Simulation summary

Q: What does r2SCAN+rVV10//rev-vdW-DF2 give for CH2* → CH* + H* on Rh(100) (remark: the same calculation in rev-vdW-DF2 missed its lab check)?
A: The forward barrier Ea,fwd, referenced to the adsorbed reactant is 0.02 eV.